When Al_Ga (next to 1 Ga, 1 S and 2 Te) in a sheet of Ga3TeSeS (16.7% Al doping) is calculated with MVS (remark: doubtful), the VBM depth below vacuum is 6.0 eV. When TiZrMgO5 (100) [C2/m, #12] (film thickness 10.0 Å) is calculated with HSEsol, the VBM depth below vacuum is 8.3 eV. We ran optB88-vdW on SnHgTl2Te4 (100) [I-42m, #121] (film thickness 12.6 Å) and found that its VBM depth below vacuum is 5.3 eV. When LaCaAsSe (11-20) [R3m, #160] (film thickness 12.8 Å) is calculated with HSE06, the VBM depth below vacuum is 4.2 eV.